compound	symmetry	method	superconducting Tc within the isotropic approximation to Eliashberg theory [K]
ScZr2Bi	Cmcm, orthorhombic	isotropic Eliashberg theory in r²SCAN	0.9